Simulation summary

| Crystal | Space group | Case | Theory | N(E) within ~0.2 eV of E_F [states/eV per atom] |
|---|---|---|---|---|
| PbZnTe₂ | R3̄m | pressure: 2 GPa | r2SCAN | 0.127 |
| Mo₃Al | Pm3̄n | keeping the V₃Al lattice | PBEsol | 0.325 |